Simulation summary

## monoclinic (P21/c) HfO2 with Nd on 6.25% of the cation sites and compensating vacancies on 1.56% of the O sites, clamped to the polar phase's (001) plane at +2% biaxial strain, in its own lowest orientation, one quasi-random Hf30Nd2O63 cell
r²SCAN+rVV10 results
remark: not checked against measurements
average clamped static dielectric constant: 17.8
out-of-plane static dielectric constant at constant strain, long and twofold axes lying in the film plane: 20.3
direction-averaged optical permittivity: 4.53
smallest eigenvalue of the static εr tensor at zero strain change: 15.1
intermediate principal value of the clamped static dielectric tensor: 18.1
maximum principal static dielectric constant, strain-clamped: 20.3

## Pca2₁ Hf₀.₅Zr₀.₅O₂ with 6.25% Ge on the cation sites, (001) film, equibiaxial strain 0%, one SQS realization, cell contents Hf₁₅Zr₁₅Ge₂O₆₄
DFT-r2SCAN results
remark: not checked against measurements
average clamped static dielectric constant: 25.5
clamped out-of-plane dielectric constant of the film (static): 28.2
direction-averaged optical permittivity: 4.82
clamped static relative permittivity along a (long axis): 19.8
clamped static relative permittivity along b: 28.5
polar-axis (c) static dielectric constant, strain-clamped: 28.2